compound	space group	method	theoretical smallest direct gap [eV]	D_calc [g/cm3]	energy relative to the most stable decomposition products [meV/atom]
CaHf2O5	Imm2, No. 44	r2SCANh	5.02	7.93	92